Calculated properties

Calculations on LaRhSi [P213] with PBEsol yield a formation energy from the elements of -1.0 eV/atom. Calculations on SrCdAs2O7 [P-1] with r²SCAN yield a ρ of 5.09 g/cc, a decomposition energy (negative if stable) of -17 meV/atom and an E_coh of 4.46 eV/atom. With r²SCAN+rVV10, we obtain for Li2BaI4 [Pnma] a net magnetic moment μ of 0.0 Bohr magnetons per atom. With r²SCAN, we obtain for Pd2In3Sn [P-4m2] a formation energy from the elements of -0.5 eV/atom. With r²SCAN, we obtain for NpCoSb2 [P4/nmm] a ρ of 9.78 g/cc, a decomposition energy (negative if stable) of 1 meV/atom, an E_coh of 4.07 eV/atom and a DOS(EF) of 0.48 per eV per atom. Calculations on sodium-doped Cu2O with a dopant concentration of 10^18.3 cm⁻³, annealed at 775 °C after growth at 1100 °C, an anion share of 1 and a hydrogen partial pressure of 10^−2 bar with VASP (PBEsol with hybrid band edges) (remark: hydrogen from H2 or its compound with the anion, whichever gives it the lower chemical potential) yield a log10 of the number of compensating elementary charges per cm³ of 19.83. With the study of a defect (r²SCAN, against HSE06's band edges), we obtain for interstitial H in Na5Sr2Sb3 [I4/mmm] a ΔEf of the defect at midgap under optimal growth conditions for its formation of 0.91 eV. With PBEsol, we obtain for PbHfO3 [Pbam] a net magnetic moment μ of 0.0 Bohr magnetons per atom. With r²SCAN, we obtain for LiMgF3 [R-3] a cell volume per atom of 10 Å³/atom. Calculations on Zn3PI3 [Pm] with r²SCAN+rVV10 yield a ρ of 4.93 g/cc, a decomposition energy (negative if stable) of -4 meV/atom and an E_coh of 2.39 eV/atom. Experiment gives Zn3PI3 (disordered defect zincblende, F-43m) a density of 4.87 g/cm³. Calculations on a surface of NC–Si–O–Si–OH dimers strained by +0.5% with Quantum ESPRESSO (PBE, equivalent core) yield a N 1s chemical shift of -1.29 eV, a Si 2p CLS (left atom) of 1.63 eV and a Si 2p XPS shift of the right-hand atom of 1.64 eV. With PBE, we obtain for CaCoSi [P4/nmm] a cell volume per atom of 19 Å³/atom. Calculations on Cs2In3Br9 [P-3m1] with HSE06 yield a calculated minimum direct band gap of 2.05 eV. With r²SCAN+D4, we obtain for ZrSiTe [P4/nmm] a formation energy from the elements of -0.9 eV/atom. Calculations on the (111) surface of BaThRu4B4 [F222] with r²SCAN yield an E_surf of 1.4 J/m². Calculations on the (0001) surface of Mg3TeO6 [R3] with r²SCAN yield an E_surf of 1.1 J/m².